Simulation summary

Compound, Symmetry, System, Theory, Remark, Result
NbReSe4, "Pm, no. 6", -, r²SCAN, -, conduction-band effective mass 0.70 mₑ
Ga5Sb3Se3, "Pmm2, no. 25", -, B3PW91, -, calculated E_g 1.08 eV
C4H12Si, "Pnma, no. 62", under 2 GPa pressure, HSE06+D3, -, longest center-to-vertex distance in the C coordination polyhedron 1.090 Å; dilatation ΔV/V -14.95 %
Cs3SO4H, P-43m, "+2% uniaxial strain along [111], other dimensions held", HSE, -, calculated smallest direct gap 4.089 eV; reciprocal of the direction-averaged inverse hole effective mass 0.584 mₑ; elastic strain energy 0.621 meV/atom; longitudinal stress in uniaxial tension (+) or compression (−) 0.603 GPa
Zn4Mg3Se3Te4, "R3m, no. 160", -, vdW-DF2, doubtful: it includes the strain energy of another functional's geometry, heat of formation -0.77 eV atom⁻¹
Ta6V2Pd, "Immm, no. 71", under uniaxial strain of +1% in the [010] direction, SevenNet-0 (machine-learned potential), doubtful: it relaxed to a cell whose proportions differ from the given one's by over 8%, average volume per atom 17.1 Å3/atom
Sn2Pb2SSeTe2, "R3m, no. 160", -, HSE, -, calculated smallest direct gap 0.338 eV
In3AlP2Sb2, "P3m1, no. 156", (10-10)-plane biaxial strain: -0.5%, r²SCAN, -, calculated E_g 0.00 eV
Ca4BiSe2Cl, I4/mmm, -, MACE-MPA-0 (machine-learned potential), -, average volume per atom 28.6 Å3/atom
NiZn7, "Fm-3m, no. 225", "-3.6% biaxial strain parallel to (111), zero out-of-plane strain", r²SCAN, -, average nearest-neighbor distance 2.561 Å; shortest center-to-vertex distance in the Ni coordination polyhedron 2.561 Å; longest center-to-vertex distance in the Ni coordination polyhedron 2.625 Å
Cs2Li2RhO4, "Immm, no. 71", (001)-plane biaxial strain: +1%, PET-OMat-S (machine-learned potential), -, "elastic strain energy 1.353 meV/atom; average in-plane normal stress (+ tensile, − compressive) 1.235 GPa"
Hf4SnSSe9, Cm, -, r²SCAN+D3(BJ), -, heat of formation -1.34 eV atom⁻¹